Within HSE06-D3(BJ)//r²SCAN+rVV10, the reaction Zr-O-H* + TiCl4 → Zr-O-TiCl3* + HCl (next cycle's ligand exchange; following O-H* + ZrCl4 → O-ZrCl3* + HCl and then O-ZrCl3* + H2O → O-ZrCl2(OH)* + HCl and then O-ZrCl2(OH)* + H2O → O-ZrCl(OH)2* + HCl and then O-ZrCl(OH)2* + H2O → O-Zr(OH)3* + HCl; the grafted Zr is bonded to one O and one OH of the surface) on OH-terminated α-cristobalite SiO2(101) with 4.9 OH nm⁻² as single silanols (cell area 1.63 nm²) (remark: not checked against measurements) is found to have a pre-reaction adsorption energy (negative = energetically favorable) of -1.56 eV and a reaction energy from separated reactants to separated products at the most favorable site found of -0.56 eV.